Simulation summary

Crystal  System  Theory  Remark  Manganese-55 quadrupolar coupling constant [MHz]
wurtzite GaN  complex of a Mg substitutional on Ga and a Mn substitutional on Ga, charge +1, spin 1, about Cs symmetry, nucleus: Mn with 4 N at 1.76 to 1.82 Å, part of the defect and with the most spin  DD-PBE0 on HSE06 geometries  not checked against measurements  8.42